Simulation summary

Ba3GeN (#221) / PET-OMAD-S (machine-learned potential) / K_0: 34 GPa
rhombohedral BN, uniaxial strain ∥ [11-20]: -3% / HSE06+BSE / E_b^exc of the direct-exciton ground state: 0.808 eV / first bright exciton energy E_X: 5.265 eV / index of refraction n at a wavelength of 589 nm accounting for electron-hole attraction: 2.193 [observed: unstrained BN (hexagonal, P63/mmc): exciton binding energy = 130 meV; unstrained BN (phase not stated): refractive index = 2.117 (at 589 nm, cation coordination 4, mean if anisotropic)]
Y3PdAg2 (P4/mmm), on the lattice of Sc3PdAg2 / LDA / density of electronic states g(E) within roughly 0.2 eV on either side of the Fermi level: 0.757 states/eV per atom
IrPdGe4 (P4/mmm) / BLYP / density of electronic states g(E) within roughly 0.2 eV on either side of the Fermi level: 0.327 states/eV per atom
NaAlS2 (#164) / vdW-DF-C09 / lowest zone-centre optic mode frequency (negative when imaginary): 156.0 cm-1
TaW3Mo4 (#47), under biaxial strain of +0.75% in the (100) plane / PET-OMat-S (machine-learned potential) / volume per atom: 16.3 A^3/atom
V2Al3 (#12) / HSE06 / computed band gap E_g: 0.00 eV
CaPdF6 (#225) / HLE17 / computed direct band gap: 2.422 eV